DFT results

Q: What does rigid-ion Morse (force field) give for NiAs-type baria ((0001)-plane biaxial strain: -1%)?
A: The volume is 20.6 Å³ per atom.